Simulation summary

1. Hg2B5O9Cl·H2O [P1, No. 1]: PBEsol magnetic moment 0.0 μB per atom
2. CoGa10 [P4/mmm, No. 123]: r2SCAN magnetic moment 0.0 μB per atom
3. NaClO2 [C2/c, No. 15]: r2SCAN magnetic moment 0.0 μB per atom
4. NiP8 [P1]: r2SCAN magnetic moment 0.0 μB per atom
5. Li2Mg3As3 [I-4m2, No. 119]: r2SCAN magnetic moment 0.0 μB per atom
6. BaHf2Se4 [C2/m, No. 12]: r2SCAN+rVV10 magnetic moment 0.0 μB per atom
7. LiGa2SbSe2 [I-4m2, No. 119]: HSE06 magnetic moment 0.0 μB per atom
8. LiAuS [Fddd, No. 70]: r2SCAN+D4 magnetic moment 0.0 μB per atom
9. LuBO3 [P63/mmc]: r2SCAN magnetic moment 0.0 μB per atom
10. Li2Mg2Te3 [R-3m, No. 166]: r2SCAN+rVV10 magnetic moment 0.0 μB per atom
11. LuMgInGa [Pmmm, No. 47]: PBEsol magnetic moment 0.0 μB per atom
12. rubidium tin bromide (RbSnBr3) [R-3, No. 148]: r2SCAN+rVV10 magnetic moment 0.0 μB per atom
13. K2Cd2SnP [Pmma, No. 51]: r2SCAN magnetic moment 0.0 μB per atom
14. Sr2(CO3)(SeO3) [P21/m, No. 11]: r2SCAN magnetic moment 0.0 μB per atom
15. Ca3Y5Cu2Zn2 [P4/mmm, No. 123]: r2SCAN (remark: the magnetic order is undecided) magnetic moment 0.0 μB per atom
16. SnPH2I [Immm]: optB86b-vdW magnetic moment 0.0 μB per atom
17. RbZn2AsTe [P3m1]: HSE06 magnetic moment 0.0 μB per atom
18. wulfenite (lead molybdate): HSE06 magnetic moment 0.0 μB per atom
19. LaAc3Ni2Pd2 [Pmm2]: r2SCAN magnetic moment 0.0 μB per atom
20. Ge3Te2Se [P3m1, No. 156]: r2SCAN+D4 magnetic moment 0.0 μB per atom
21. YNbN2 [P63/mmc, No. 194]: r2SCAN magnetic moment 0.0 μB per atom
22. thorium nitride fluoride (ThNF) [R-3m, No. 166]: HSE06 magnetic moment 0.0 μB per atom
23. Hf2AuBe2 [I4/mmm, No. 139]: r2SCAN (remark: the magnetic order is undecided) magnetic moment 0.4 μB per atom
24. ScCoC2 [P4/nmm, No. 129]: r2SCAN magnetic moment 0.0 μB per atom